Simulation summary

[r2SCAN] bcc W Σ3 (111)[1-10] symmetric tilt GB with H at the boundary, interstitial, 5.75 solute atoms per nm²: d_min(H-W) = 2.00 angstrom, Bader charge qB of the H impurity = -0.44 e, additional expansion perpendicular to the boundary plane vs. the clean boundary = 0.06 angstrom